First-principles data

With PBEsol+D3(BJ), we obtain for Cd2HgZnTeSe2S (Pm) an energy of formation of -0.41 eV per atom.

Calculations on Rb2ZrBr6 (Fm-3m) with PET-OMat-S (machine-learned potential) yield an energy of formation of -1.78 eV per atom.